First-principles data

optB88-vdW//rev-vdW-DF2 run on elementary step cyclo[CH2CH2CH2CH2CH2CH2CHCH]* → cyclo[CH2CH2CH2CHCH2CH2CHCH]* + H* on the Ir(211) surface (remark: the same calculation in rev-vdW-DF2 missed its lab check) finished: energy barrier for the surface reaction from the adsorbed initial state = 0.71 eV, apparent activation energy relative to the gas-phase reactant = -1.62 eV
optB88-vdW//rev-vdW-DF2 run on reaction Ru(chd)(CO)3* → Ru(chd)(CO)2* + CO* on Ru(10-15), chd: 1,3-cyclohexadiene (remark: the same calculation in rev-vdW-DF2 missed its lab check; it probably has a faster way to split) finished: energy barrier for the surface reaction from the adsorbed initial state = 0.08 eV, apparent activation energy relative to the gas-phase reactant = -3.72 eV